[DFT (PBEsol)] coincidence interface of tetragonal WSi2(110) with Si-terminated 3C-SiC(111), lattices matched 4:9 by surface cells, in-plane rotation 0.2°, SiC lattice strained to fit by -1.7% and -2.5% (remark: not checked against measurements; an idealized interface): work of cleavage in WSi2, interfacial layer retained at the interface = 4.35 J m-2